DFT results

Task: estimate the r2SCAN molecular dynamics result for the recoil ejection of AsH from the surface of GaAs(110) slab whose top Ga atoms each carry one OH and whose top As atoms each carry one H (single 8.669 eV recoil event, entire AsH fragment knocked perpendicularly away from the surface, initially held by 3 As–Ga bonds with its As atom 2.08 Å lower than the highest atom, lateral cell area 1.35 nm², 0 K).
Answer: change in AsH height from 0 to 120.49 fs 3.51 Å, change in AsH height from 0 to 151.02 fs 4.01 Å and change in AsH height from 0 to 182.52 fs 4.52 Å